Calculated properties

According to DFT-PBEsol, the band of the scissor of NH2 bonded to Si (2 modes per cell) on amorphous Si2N2O slab bearing 1.7 NH2, 3.4 OH and 3.4 NH per square nanometer of surface (1.2 nm² cell) (remark: such values missed their lab check in r2SCAN+rVV10; one small patch, and a learned potential made the glass) has a mean harmonic wavenumber weighted by IR intensity of 1511 cm⁻¹. At the hybrid DFT (HSE06) level, O-site N in amorphous Ga-Zn mixed oxide ([Ga]:[Zn] = 2:1) (at an O site originally bonded to Ga at 1.82 Å, Ga at 1.84 Å, Zn at 1.95 Å) (remark: a learned potential made the glass; not checked against measurements, and a related check on crystals missed; a single hole may be bound too weakly; one site in one model) shows a defect correlation energy U_eff of 0.45 eV. At the r2SCAN+rVV10 level, a C atom (in C3H9Al; bonded to 3 H and Al; C-Al 2.03 Å) of the adsorbed product of the step O-SiMe3* + Al2Me6 → O-Al2Me5* + SiMe4 (earlier: SiMe3(NMe2) binds at O-H and loses NMe2 as HNMe2) on α-cristobalite SiO2(101) with 4.9 single silanols per nm² (coverage 0.61 per nm²) (remark: the product may have lower forms) shows a minimum C–H bond length of 1.09 Å, a length of the longest carbon–hydrogen bond of 1.10 Å and a height along the surface normal, measured from the adsorbate-free slab's topmost heavy atom of 1.2 Å. According to HSE06 on r2SCAN geometries, an O atom (neighbours Ga at 1.86 Å (which has 4 O), Zn at 1.95 Å (4 O), Zn at 2.06 Å (4 O), Ga at 2.20 Å (4 O); 2.41 Å from the defect) at interstitial H (charge -1; as H on metal; nearest metals Ga at 1.6 Å, Zn at 2.3 Å, Zn at 2.5 Å, In at 3.1 Å and Ga at 3.1 Å) in melt-quenched amorphous InGaZnO4 (quench rate 270 K/ps) (remark: such values missed their lab check; a learned potential made the glass; usually not the lowest form at this charge) has a C_Q (e²qQ/h) of ¹⁷O of -3.87 MHz and an asymmetry parameter η of the electric field gradient tensor of 0.52.